First-principles data

We ran r2SCAN meta-GGA on Hf$_3$AlCN (space group P$\bar{3}$m1, trigonal) and found that its imaginary part of the interband dielectric function at 3 eV is 14 and its imaginary part of the interband dielectric function at 5 eV is 7.1. We ran r2SCAN meta-GGA on Sc$_2$V$_4$Co$_3$C$_3$ (space group C2/c, monoclinic) and found that its 2p-projected electron count per C site in the occupied bands is 3.3 and its E$_F$-referenced center of mass of the occupied C 2p partial DOS is -3.99 eV. When MgPdAl (space group Pbcm, orthorhombic) is calculated with r2SCAN meta-GGA, the width of the photon-energy range with hyperbolic dispersion is 0.00 eV and the average imaginary part of the interband relative permittivity (800–2500 nm) is 45. We ran r2SCAN meta-GGA on PbCu$_2$O$_2$ (space group C2/c, monoclinic) and found that its 11 component of the elastic stiffness tensor in Voigt notation is 98.1 GPa, its 12 component of the elastic stiffness tensor in Voigt notation is 52.8 GPa, its 13 component of the elastic stiffness tensor in Voigt notation is 58.1 GPa, its 22 component of the elastic stiffness tensor in Voigt notation is 69.7 GPa, its 23 component of the elastic stiffness tensor in Voigt notation is 44.1 GPa and its 33 component of the elastic stiffness tensor in Voigt notation is 97.3 GPa. We ran r2SCAN meta-GGA on SrPd$_2$Si$_2$ (space group P4/nmm, tetragonal) and found that its 4d-projected electron count per Pd site in the occupied bands is 9.3, its E$_F$-referenced center of mass of the occupied Pd 4d partial DOS is -3.91 eV, its 3p-projected electron count per Si site in the occupied bands is 3.0 and its E$_F$-referenced center of mass of the occupied Si 3p partial DOS is -3.12 eV. Experiment gives BaPb3 (R-3m) a density of 9.62 g/cm³ (Mg3In type, single crystal, X-ray density, single-crystal X-ray diffraction). We ran r2SCAN meta-GGA on BaPb$_3$ (space group R$\bar{3}$m, rhombohedral) and found that its G-modulus is 16.5 GPa, its E-modulus is 42.4 GPa, its transverse contraction ratio is 0.28, its crystal density is 9.20 g/cm^3, its bulk modulus is 32.2 GPa and its universal anisotropy index (5G_V/G$_R$ + K$_V$/K$_R$ − 6) is 0.04. When NaLiPuBr$_6$ (space group P$\bar{3}$1c, trigonal) is calculated with r2SCAN+rVV10, the nearest-neighbour Li–Br distance is 2.74 Å, the nearest-neighbour Pu–Br distance is 2.76 Å and the nearest-neighbour Na–Br distance is 2.94 Å. When K$_2$UTaO$_6$ (space group Fm$\bar{3}$m, cubic) is calculated with r2SCAN+U, the average volume of potassium atoms by Bader partitioning is 17.0 Å3, the average volume of uranium atoms by Bader partitioning is 15.2 Å3, the average volume of tantalum atoms by Bader partitioning is 9.0 Å3 and the average volume of oxygen atoms by Bader partitioning is 14.2 Å3.